Computed values

Within OFR2, Au2Cu4Sn3 [No. 12] is found to have a DOS near E_F (about ±0.2 eV) of 0.298 states/eV per atom.